First-principles data

Formula; Symmetry; Theory; Result
cubic MnNi₇ intermetallic; Fm3̄m, no. 225; r²SCAN; "Mn 3d electron count per atom (filled states) 5.7; centroid of the occupied Mn 3d PDOS (E_F = 0) -2.73 eV; Ni 3d electron count per atom (filled states) 8.8; centroid of the occupied Ni 3d PDOS (E_F = 0) -2.29 eV"
ZrTiNb; C2/m; r²SCAN; calculated energy gap 0.00 eV